First-principles data

crystal & symmetry & system & method & remark & result & expt. \\
\hline
CuHf$_3$Ru$_2$ & P4/mmm & - & PET-OMat-S (machine-learned potential) & - & shear modulus (VRH average) 74.72 GPa; Young's modulus E in the Hill approximation 194.8 GPa; elastic constant C$_{11}$ 296.1 GPa; elastic constant C$_{12}$ 98.87 GPa; elastic constant C$_{13}$ 114.2 GPa; elastic constant C$_{33}$ 241.6 GPa & - \\
B$_2$NP & P-4m2 & -2% biaxial strain parallel to (001) & WC & - & volume per atom 8 Å³/atom & - \\
Au$_2$Br$_5$I$_3$Tl$_2$ & P1 & - & rVV10 & - & volume per atom 36 Å³/atom & - \\
Sr6Sb2AsBr3 & C2/m & - & optB88-vdW & - & heat of formation -1.7 eV atom⁻¹ & - \\
CoCu$_3$NiTa & R3m & - & EAM (force field) & - & maximum zone-centre vibrational frequency of the computational cell 431.8 1/cm; ΔE$_{mix}$ vs. F-43m TaNiCu$_4$ and F-43m TaNiCo$_4$ 7.004 meV atom⁻¹ & - \\
Al$_2$Ga$_2$P$_3$Sb & R3m & shear strain of +4.5% between the [0001] and [1-100] directions & r2SCAN meta-GGA & - & calculated energy gap 0.4 eV & - \\
CoIrLaO$_6$ & P312 & - & HSE06 hybrid DFT & - & largest local magnetic moment (spin contribution) 1.169 μB & - \\
AlAs$_2$In$_2$N & P3m1 & - & HSE06 hybrid DFT & - & Debye temperature Θ$_D$ from the average sound velocity 302.3 K & - \\
B$_3$KS$_5$ & P1 & - & MACE-MPA-0 (machine-learned potential) & - & volume per atom 22 Å³/atom & - \\
BiFTe & P6$_3$mc & - & DFT (PBEsol) & - & min. optical phonon freq. at Γ (imag. as negative) 11.73 1/cm; average electronic part of the relative permittivity 9.520; mean long-wavelength refractive index 3.086 & - \\
Na5Ga2 & R-3m & on the lattice of Na5Sn2 & BEEF-vdW & - & density of states within about 0.2 eV of the Fermi energy 0.548 states/eV per atom & - \\
K$_2$PbTe$_4$Zr & P2/m & - & HSE06 hybrid DFT & - & heat of formation -1.0 eV atom⁻¹ & - \\
Na$_6$Po$_2$Te & Immm & - & DFT (PBEsol) & - & static dielectric constant 8 & - \\
GaLi$_5$O$_4$ & P2/m & in the Li$_5$InO$_4$ lattice & GW (G₀W₀@r2SCAN) & - & calculated lowest direct bandgap 5.420 eV & - \\
HfSc3Ir2 & Fmm2 & on the lattice of HfSc3Co2 & HSEsol & - & density of states within about 0.2 eV of the Fermi energy 0.602 states/eV per atom & - \\
SrO2 & Immm & - & DD-r2SCANH & - & calculated lowest direct bandgap 6.123 eV & - \\
AlNb$_5$ & Cmmm & - & r2SCAN meta-GGA & - & volume per atom 18 Å³/atom & - \\
Ga$_2$In$_2$S$_3$Se & R3m & -1% biaxial strain parallel to (0001) & rVV10 & - & elastic strain energy 1.535 meV atom⁻¹; mean in-plane stress σ$_∥$ (positive = tensile) -0.973 GPa & - \\
AsGa$_2$N & P-4m2 & - & DFT (PBEsol) & - & maximum zone-centre vibrational frequency of the computational cell 456.4 1/cm; ΔE$_{mix}$ vs. F-43m GaAs and F-43m GaN 321.5 meV atom⁻¹ & - \\
cinnabar HgTe & - & - & r2SCAN meta-GGA & doubtful & average electronic part of the relative permittivity 12.20; mean long-wavelength refractive index 3.493 & HgTe (F-43m): refractive index 3.7; HgTe (phase not stated): electronic permittivity 15.2 (77 K, reflectance) \\
rock salt MgSe & - & - & DFT (PBEsol) & - & lattice thermal conductivity (κ$_{xx}$ + κ$_{yy}$ + κ$_{zz}$)/3 at 300 K 12.53 W/m·K; average lattice thermal conductivity of the isotopically pure crystal at 300 K 12.90 W/m·K & - \\
AsSSb$_3$Te$_5$ & R3m & - & rVV10 & - & volume per atom 31 Å³/atom & - \\
MnO$_6$Pd$_2$Pt & Cmmm & - & PBEsol+SOC & - & density of states within about 0.2 eV of the Fermi energy 0.405 states/eV per atom; largest local magnetic moment (spin contribution) 4.061 μB; maximum magnitude of the site-projected orbital moment 0.015 μB & - \\
BaMn2Bi2 & I4/mmm & at 2 GPa & HSE06 hybrid DFT & - & volume per atom 29 Å³/atom & - \\